When As substituting for Se (next to 3 Zr) in Hf2ZrSe2Te4 (space group P3m1) (1 in 8) is calculated with PET-OMat-S (machine-learned potential) (remark: doubtful: it includes the strain energy of another functional's geometry), the substitution energy is 1.52 eV.